ScKC2O6 in R-3, No. 148 was studied in DFT-PBEsol, where its mean electron mass equals 1.18 electron masses.
Ag2Al3 in I4/mmm (on the lattice of Ru2Al3) was studied in DFT-HSE06, where its calculated band gap equals 0.00 eV.
AuBa2S2Br in R-3m, No. 166 was studied in BEEF-vdW, where its energy of formation equals -1.74 eV per atom.
Within PBEsol0, PbTe in P63/mmc, No. 194 (ε_[0001] = -2%, uniaxial) (remark: doubtful) is found to have a calculated band gap of 0.70 eV. Measurements on unstrained PbTe (rock salt, Fm-3m) find a band gap of 0.32 eV (300 K).
CoGe in P63/mmc, No. 194 (P63/mmc symmetry prior to optimization) was studied in DFT-PBEsol, where its energy of formation equals -0.23 eV per atom.
WTiZr2Si4 in Pm, No. 6 was studied in DFT-PBEsol, where its volume equals 15.7 Å³ per atom.
Ba2Au2AsSb in P-6m2 was studied in MACE-MPA-0 (machine-learned potential) (remark: without LO-TO splitting), where its top optical phonon equals 152 cm⁻¹.
Within DFT-PBEsol, BiTi2Zr2Sb in I4mm, No. 107 is found to have an elastic constant C33 of 193.8 GPa, an elastic constant C44 of 27.77 GPa, a Poisson's ratio (Hill average) of 0.340, a longitudinal speed of sound in a polycrystal of 4.646 km/s, a transverse speed of sound in a polycrystal of 2.288 km/s and an elastic Debye temperature of 279.2 K.
Within DFT-r2SCAN, Rh2CoS4 in Fd-3m, No. 227 is found to have a density of states within about 0.4 eV of the Fermi level of 0.572 states/eV per atom.
Within DFT-PBEsol, Pt4Ti2HfSb4 in C2, No. 5 (remark: doubtful: it relaxed to a cell whose proportions differ from the given one's by over 8%) is found to have a volume of 21.5 Å³ per atom.
Al6RuCo5 in Cmmm, No. 65 was studied in DFT-PBEsol, where its density of states within about 0.4 eV of the Fermi level equals 0.370 states/eV per atom, its shear modulus (Hill average) equals 131.1 GPa, its Young's modulus (Hill average) equals 322.2 GPa, its Poisson's ratio (Hill average) equals 0.229, its longitudinal speed of sound in a polycrystal equals 7.487 km/s and its transverse speed of sound in a polycrystal equals 4.441 km/s.
SnLa2N2Se2 in I4/mmm, No. 139 was studied in WC, where its calculated band gap equals 0.30 eV.
Cd4ZnS5 in I-4m2 (-1.6% biaxial strain in the (001) plane) was studied in DFT (LDA), where its calculated smallest direct gap equals 1.006 eV.
GaCuTe2 in I4/mcm, No. 140 was studied in DFT-r2SCAN, where its density equals 6.499 g/cm³, its mean distance to the nearest neighbour equals 2.798 Å, its lattice constant a equals 7.757 Å, its lattice constant c equals 6.598 Å and its mean distance from the Cu site to its 10 nearest neighbours equals 3.277 Å. Measurements on GaCuTe2 (chalcopyrite, I-42d) find a density of 5.99 g/cm³.
Within DFT-PBEsol, TlCu7 in Fm-3m, No. 225 is found to have a density of states within about 0.2 eV of the Fermi level of 0.246 states/eV per atom.
Al4Ga3InN8 in P3m1, No. 156 (under 3 GPa) was studied in DFT-r2SCAN, where its calculated smallest direct gap equals 1.784 eV.